DFT results

Crystal, Space group, System, Functional, Remark, Surface energy [J/m²]
La2AuCu, Pmn21, "(110) slab, 7.9 Å film", r²SCAN+rVV10, -, 1.15
Hg2ZnTe3, Cc, "(010) slab, 6.8 Å film", hybrid DFT (HSE06), -, 0.21
cadmium diarsenide, P41212, "(001) slab, 5.1 Å film", DFT (PBEsol), -, 0.35
ScIr2Ga4, R-3m, "(0001) slab, 20.7 Å film", hybrid DFT (HSE06), doubtful: it includes the strain energy of another functional's geometry, 1.48
dicopper tin trisulfide, Imm2, "(010) slab, 5.7 Å film", SevenNet-l3i5 (machine-learned potential), -, 0.22
MgSc2Fe, P4/mmm, "(110) slab, 6.6 Å film", HSEsol, doubtful: it includes the strain energy of another functional's geometry, 1.81
WPd5Cu4, P4/mmm, "(110) surface, 7.9 Å film", optB88-vdW, doubtful: it includes the strain energy of another functional's geometry, 1.86
Ru2CuAl3, P4/nmm, "(100) slab, 10.6 Å film", SevenNet-l3i5 (machine-learned potential), -, 1.84